TaPd2Zn (space group P4/mmm), (110) surface, 8.0 Å film; hybrid DFT (HSE06); theoretical E<sub>gap</sub> 0.00 eV
SrV<sub>4</sub>O<sub>10</sub> (space group P-1); DFT (r2SCAN); formation energy per atom -2.76 eV/atom
Ta<sub>2</sub>O<sub>5</sub> (space group C2/m); OFR2 (remark: doubtful: it relaxed to a cell whose proportions differ from the given one's by over 8%); theoretical E<sub>gap</sub> 3.14 eV [expt.: Ta2O5 (phase not stated): band gap 3.9 eV]
Ta<sub>2</sub>VMoC<sub>2</sub> (space group P3m1), Mn substituting for vanadium, 1 in 4; hybrid DFT (HSE06) (remark: doubtful: the average over energy may be far from the value at the Fermi level itself, and can even change the other way); DOS within ~0.4 eV of E<sub>F</sub> 0.355 states/eV per atom
Ca<sub>3</sub>RhCu(001) surface (space group Pmmn), 6.5 Å film; DFT-PBEsol; E<sub>vac</sub> − E<sub>F</sub> 3.42 eV
ZrGaSe (space group P4/nmm), neutral Ga interstitial, 24-atom cell; DFT-PBEsol; DOS within ~0.4 eV of E<sub>F</sub> 0.277 states/eV per atom
LaY3Te4O4 (space group C2); DFT (r2SCAN); formation energy per atom -2.53 eV/atom
Nb<sub>3</sub>Ir (space group Pm-3n); TM; DOS within ~0.4 eV of E<sub>F</sub> 0.755 states/eV per atom
CaCuIn<sub>4</sub> (space group P2<sub>1</sub>/m); mBEEF; DOS within ~0.4 eV of E<sub>F</sub> 0.287 states/eV per atom
ZrAu2Ga (space group Fm-3m), (110) surface, 9.3 Å film; r2SCAN+rVV10+SOC; DOS within ~0.2 eV of E<sub>F</sub> 0.644 states/eV per atom
CaLa<sub>2</sub>O<sub>4</sub> (space group Fd-3m), neutral missing O atom, 28-atom cell; DFT-PBEsol; average outward displacement of the defect's nearest neighbors 0.108 Å; maximum host-atom displacement Δr<sub>max</sub> 0.236 Å
ordered AlP<sub>0.5</sub>Sb<sub>0.5</sub> (space group R3m); DFT (r2SCAN); unit-cell edge length a 4.117 Å; c 40.50 Å
Y<sub>4</sub>ZnAl<sub>3</sub> (space group P4/mmm); DFT (LDA); DOS within ~0.4 eV of E<sub>F</sub> 0.512 states/eV per atom
Co2GaGe2 (space group P-3m1); DFT (LDA); bulk modulus K 163 GPa
BaRh2Zn2 (space group I4/mmm), (100) surface, 11.2 Å film; DFT (LDA) (remark: doubtful: it includes the strain energy of another functional's geometry); surface energy 1.21 J m⁻²
RhAu<sub>7</sub> (space group Fm-3m), Ga substituting for Au (next to 12 Au), 1 in 28; DFT-PBEsol; substitution energy E<sub>sub</sub> -0.54 eV
YSc<sub>7</sub>N<sub>8</sub> (space group P4/mmm), C substituting for N (site 3 of 5), 12.5% C; DFT (r2SCAN) (remark: doubtful); total spin moment m<sub>s</sub> of the cell 0.165 Bohr magnetons; largest atomic spin magnetic moment 0.079 Bohr magnetons
CoSn2 (space group I4/mcm), Ge substituting for Co, 1 in 8; vdW-DF2 (remark: doubtful: it includes the strain energy of another functional's geometry); substitution energy E<sub>sub</sub> 0.67 eV
BaRhIrSn<sub>2</sub> (space group I-4m2); HSE12; DOS within ~0.4 eV of E<sub>F</sub> 0.252 states/eV per atom
NbSe<sub>2</sub> (space group P6<sub>3</sub>/mmc), Lu substituting for Nb (site 2 of 2), 1 in 12; PET-MAD-S 1.6 (machine-learned potential) (remark: doubtful: it includes the strain energy of another functional's geometry); substitution energy E<sub>sub</sub> -1.18 eV
MoSSe (space group Pnnm), atomically thin sheet, 3 layers; HISS+SOC; ionization energy 5.83 eV
Pb<sub>4</sub>Sn<sub>2</sub>S<sub>3</sub>Te<sub>3</sub> (space group P3m1), neutral native Sn interstitial, 48-atom cell, from the pure elements; PET-OMAD-S (machine-learned potential); energy of formation 1.68 eV
NaCaInF6 (space group P3); SCAN0; theoretical E<sub>gap</sub> 7.93 eV
CuAsO<sub>2</sub> (space group P-1); rVV10; frequency of the lowest Γ-point optical mode (negative values denote imaginary frequencies) 58.68 1/cm